DFT results

| Formula | Space group | Case | Theory | Remark | Result |
|---|---|---|---|---|---|
| K1 Se3 Tl1(110) | No. 36 | 6.0 Å slab | HSE06 | - | surface energy σ 0.1 J/m2 |
| Ge1 O4 Ti1(100) | No. 119 | 7.4 Å slab | LDA | - | IP 7.5 eV |
| ordered LiTiPtAl₀.₅Ga₀.₅ | No. 99 | - | PET-OMAD-S (machine-learned potential) | - | energy relative to the composition-weighted average of LiTiPtGa and LiTiPtAl in their P4/nmm forms 1.249 meV atom⁻¹ |
| Fe5 Ni1 Pt2 | No. 55 | - | r²SCAN | - | a-axis length 5.243 Å; length of lattice vector b 10.59 Å; c 3.703 Å |
| Cs2NaFeCl6 double perovskite | Fm-3m | (110) surface, 7.3 Å film | HISS | - | magnetic moment per atom 0.5 μB per atom |
| Rh5 V1 | No. 65 | - | SevenNet-l3i5 (machine-learned potential) | without LO-TO splitting | highest optical phonon frequency at Γ 203 1/cm |
| Ni1 Pd1 Y4(001) | No. 15 | 5.1 Å slab | HSE06 | - | density of states within about 0.2 eV of the Fermi energy 0.762 states/eV per atom |
| ordered In₀.₅Ga₀.₅P₀.₇₅As₀.₂₅(11-20) | No. 156 | 4.0 Å slab | HSE06 | - | calculated smallest valence-to-conduction band gap at the same k-point 2.684 eV |